gas-phase dissociation Si(OH)(OEt)2 → Si(OH)(OEt) + OEt by PBE0-D3(BJ)//ωB97X-D3(BJ) (remark: not checked against measurements; a structure keeps a stray imaginary mode) -> bond dissociation energy at 0 K 2.76 eV
gas-phase dissociation Hf(NMe2)(OH) → Hf(NMe2) + OH by PBE0-D3(BJ)//ωB97X-D3(BJ) (remark: not checked against measurements) -> bond dissociation energy at 0 K 5.48 eV
gas-phase dissociation TaEtCl3 → TaEtCl2 + Cl by ωB97M-V//ωB97X-D3(BJ) (remark: not checked against measurements; a ground state's spin is unsure) -> bond dissociation energy at 0 K 4.69 eV
gas-phase dissociation ScCl2(OMe) → ScCl(OMe) + Cl by PBE0-D3(BJ)//ωB97X-D3(BJ) (remark: not checked against measurements) -> bond dissociation energy at 0 K 5.19 eV
ZnBr + F channel of gas-phase ZnFBr dissociation by r2SCAN-D4//ωB97X-D3(BJ) (remark: not checked against measurements) -> bond dissociation energy at 0 K 5.08 eV
the gas-phase dissociation CHFClBr → CHFCl + Br by CCSD(T)//ωB97X-D3(BJ) (remark: not checked against measurements) -> bond dissociation energy at 0 K 2.73 eV
reaction Rh(CO)2(NO)(g) → Rh(CO)2(g) + NO(g) by CCSD(T)//ωB97X-D3(BJ) (remark: not checked against measurements; some of this molecule's thresholds have a large triples correction) -> bond dissociation energy at 0 K 2.10 eV
the gas-phase dissociation VO2Cl → VOCl + O by r2SCAN-D4//ωB97X-D3(BJ) (remark: not checked against measurements) -> bond dissociation energy at 0 K 6.01 eV